DFT results

- cubic Pd3Al in Pm-3m, #221, on the lattice of CrPd3: HSE06 electronic DOS in a window of about ±0.4 eV centered on the Fermi energy 0.537 states/eV per atom
- trigonal HgZnSSe in P3m1, #156, -4.5% biaxial strain in the (10-10) plane, other dimensions held: TASK electron band mass 0.15 m_0
- tetragonal ReCrO6 in P4/mmm, #123: WC (remark: doubtful: it includes the strain energy of another functional's geometry) formation energy -1.55 eV per atom
- In3Al2As2Sb3 in Cm, -2% biaxial strain in the (001) plane: r²SCAN V/N 29.3 A^3/atom